Simulation summary

Rb2Ge2O5 [R32], gap: HSE06, wavelength: 589, thickness: 500 / r2SCAN+rVV10 / calculated Kane energy of the transition across the least direct gap: 0.49 eV